isolated Ru adatom on one Zn layer pseudomorphic with Cu(111) / transition-state theory on r2SCAN+rVV10 (remark: not checked against measurements; the adatom is metastable, as it's lower once it enters or rearranges the surface; functionals disagree on its spin; the added element's arrangement is assumed) / site-to-site jump frequency per path along the easiest direction at 25 °C: 1.5e+07 s⁻¹ / site-to-site jump frequency per path along the easiest direction at 100 °C: 1.7e+08 s⁻¹ / site-to-site jump frequency per path along the easiest direction at 250 °C: 2.9e+09 s⁻¹ / site-to-site jump frequency per path along the easiest direction at 400 °C: 1.4e+10 s⁻¹
single molybdenum adatom on molybdenum (110) with zirconium on a quarter of the top-layer lattice sites / transition-state theory on RPBE with r2SCAN+rVV10's prefactor (remark: not checked against measurements; the added element's arrangement is assumed) / site-to-site jump frequency per path along the easiest direction at 25 °C: 4e-17 s⁻¹ / site-to-site jump frequency per path along the easiest direction at 100 °C: 3.1e-11 s⁻¹ / site-to-site jump frequency per path along the easiest direction at 250 °C: 0.00016 s⁻¹ / site-to-site jump frequency per path along the easiest direction at 400 °C: 0.85 s⁻¹
single W adatom on W(110) at +1.5% biaxial strain / transition-state theory on r2SCAN+rVV10 (remark: not checked against measurements) / site-to-site jump frequency per path along the easiest direction at 25 °C: 3.1e-05 s⁻¹ / site-to-site jump frequency per path along the easiest direction at 100 °C: 0.070 s⁻¹ / site-to-site jump frequency per path along the easiest direction at 250 °C: 470 s⁻¹ / site-to-site jump frequency per path along the easiest direction at 400 °C: 62000 s⁻¹
a single Cu adatom on two layers of pseudomorphic Ru on Rh(111) / transition-state theory on PBEsol (remark: not checked against measurements; the added element's arrangement is assumed) / site-to-site jump frequency per path along the easiest direction at 25 °C: 2.2e+10 s⁻¹ / site-to-site jump frequency per path along the easiest direction at 100 °C: 5.5e+10 s⁻¹
single Ru adatom on Pd-substituted Co(0001) (Pd in 1/4 of the top layer) / transition-state theory on RPBE (remark: not checked against measurements; the added element's arrangement is assumed) / site-to-site jump frequency per path along the easiest direction at 25 °C: 0.011 s⁻¹ / site-to-site jump frequency per path along the easiest direction at 100 °C: 10 s⁻¹ / site-to-site jump frequency per path along the easiest direction at 250 °C: 24000 s⁻¹ / site-to-site jump frequency per path along the easiest direction at 400 °C: 1.7e+06 s⁻¹
a single Ru adatom on two layers of pseudomorphic Cu on Ir(111) / transition-state theory on PBEsol with r2SCAN+rVV10's prefactor (remark: not checked against measurements; the adatom is metastable, as it's lower once it enters or rearranges the surface; it's partly embedded in the top layer; the added element's arrangement is assumed) / site-to-site jump frequency per path along the easiest direction at 25 °C: 310000 s⁻¹ / site-to-site jump frequency per path along the easiest direction at 100 °C: 8.7e+06 s⁻¹ / site-to-site jump frequency per path along the easiest direction at 250 °C: 3.9e+08 s⁻¹ / site-to-site jump frequency per path along the easiest direction at 400 °C: 3.2e+09 s⁻¹
single W adatom on Co-substituted Ru(0001) (Co in 1/4 of the top layer) / transition-state theory on PBEsol (remark: not checked against measurements; the added element's arrangement is assumed) / site-to-site jump frequency per path along the easiest direction at 25 °C: 1.6 s⁻¹ / site-to-site jump frequency per path along the easiest direction at 100 °C: 450 s⁻¹ / site-to-site jump frequency per path along the easiest direction at 250 °C: 280000 s⁻¹ / site-to-site jump frequency per path along the easiest direction at 400 °C: 9.7e+06 s⁻¹
single F adatom on clean tetragonal W2N(001) (β-Mo2N structure) / transition-state theory on RPBE with rev-vdW-DF2's prefactor (remark: the same calculation in r2SCAN+rVV10 missed its lab check on barriers; the surface is metastable, as it has a lower form) / site-to-site jump frequency per path along the easiest direction at 25 °C: 7.5 s⁻¹ / site-to-site jump frequency per path along the easiest direction at 100 °C: 1700 s⁻¹ / site-to-site jump frequency per path along the easiest direction at 250 °C: 840000 s⁻¹ / site-to-site jump frequency per path along the easiest direction at 400 °C: 2.6e+07 s⁻¹